Simulation summary

An F atom (bonded to 3 Pd of the surface; one of 2 alike) of reacted XeF2 (split into Xe (on Pd) and 2 × F (on Pd)) on clean Pd(111) (adsorbed at an areal density of 0.95/nm²) was studied in r²SCAN+rVV10 (remark: other products may be lower), where its shortest bond length F-Pd (to the surface) equals 2.19 Å, its longest bond length F-Pd (to the surface) equals 2.29 Å and its height above the adsorbate-free surface's top heavy atom equals 1.5 Å.